Calculated properties

| formula | space group | system | functional | remark | result | measured |
|---|---|---|---|---|---|---|
| Na₂La₂Si₃O₁₀ | I4/mmm | -1.6% biaxial strain in the (001) plane | PET-OMAD-S (machine-learned potential) | - | volume per atom 10.9 Å3/atom | - |
| Pb₅S₄Se | I4/mmm | at 6 GPa | MACE-MPA-0 (machine-learned potential) | - | volume per atom 25.3 Å3/atom | - |
| 2H-tin disulfide | - | -2.4% biaxial strain in the (0001) plane, other dimensions held | PBE+D3(BJ) | - | static dielectric constant 14.8 | unstrained SnS2 (P-3m1): static permittivity = 17.8 (in the basal plane, infrared reflectivity) |
| GeSi2C3 | P63mc | - | PBEsol | - | formation energy from the elements -0.05 eV/atom | - |
| InGaAlP3 | Imm2 | +1% biaxial strain in the (001) plane | GFN1-xTB (tight binding) | - | E_strained − E_unstrained 1.325 meV atom⁻¹; avg. in-plane stress (+ = tension) 0.910 GPa | - |
| CoFe | R3̄m | started as CuPt type | PET-OMat-S (machine-learned potential) | - | energy relative to the R3̄m phase -13.15 meV atom⁻¹ | - |
| NbMoTi₂Si₄ | Pmm2 | - | PET-MAD-S 1.6 (machine-learned potential) | doubtful: it relaxed to a cell whose proportions differ from the given one's by over 8%; without LO-TO splitting | top zone-centre optical mode 422 cm⁻¹ | - |
| 2H-WS2 | P63/mmc | +3% biaxial strain in the (0001) plane | rVV10 | - | out-of-plane strain ε⊥ for the (0001) orientation -1.285 % | - |
| Co₂Ni₂As₃P | Pmm2 | at 5 GPa | PBE | - | DOS within ~0.2 eV of EF 0.596 states/eV per atom | - |
| spinel zirconium(IV) nitride | - | - | r2SCAN | - | computed E_gap 0.94 eV | Zr3N4 (cubic (c-Zr3N4), I-43d): band gap = 1.6 eV |
| Sc₂Cd₃SnO₈ | Cm | +2% uniaxial strain along [001] | revTPSS | - | reciprocal of the direction-averaged inverse hole effective mass 3.661 m₀ | - |
| Pb₄S₃Se | R3̄m | -1.6% uniaxial strain along [0001] | PET-MAD-S 1.6 (machine-learned potential) | without LO-TO splitting | top zone-centre optical mode 236 cm⁻¹ | - |